Calculations on a CoPt₈(110) slab [I4/mmm, No. 139] (5.8-Å-thick slab) with PBEsol yield a workfunction of 5.7 eV.
With r2SCAN+rVV10, we obtain for the (010) surface of HfCrSi [Pnma] (5.1 Å film) (remark: doubtful: the run may have ended in a false, metastable or unconverged electronic or spin state) a workfunction of 4.1 eV.